Simulation summary

SiH2Cl2* dissociation to SiH2Cl* + Cl* on the Ni/Si termination of NiSi(111), Cl-precovered at 6.9 nm⁻², supercell area of 1.16 nm² by harmonic transition-state theory on r2SCAN+rVV10//rev-vdW-DF2 (remark: the same calculation in rev-vdW-DF2 missed its lab check on clean surfaces' barriers) -> log₁₀ of the forward rate constant k_f (s⁻¹) at 200 °C -1.7, log₁₀ of the forward rate constant k_f (s⁻¹) at 300 °C 0.5, log₁₀ of the forward rate constant k_f (s⁻¹) at 400 °C 2.0, log10(s_r) at 300 °C, with s_r the reactive sticking coefficient without blocking by the layer -12.4
amorphous indium-gallium oxide (1:5 In:Ga), O atom (bonded to 3 Ga; 3.19 Å from the defect) at an O vacancy (charge +2; the missing O was bonded to 1 In and 2 Ga; nearest metals Ga at 2.5 Å, In at 2.7 Å, In at 3.4 Å, Ga at 3.6 Å and Ga at 3.7 Å) by HSE06 on r2SCAN geometries (remark: such values missed their lab check; a learned potential made the glass; includes a lasting rearrangement of the glass) -> C_Q (e²qQ/h) of ¹⁷O 5.53 MHz